Crystal, Space group, Functional, Average C nearest-neighbor distance [Å], Average Ge nearest-neighbor distance [Å]
Si8GeC3, Pm, GGA-PBEsol, 1.565, 1.987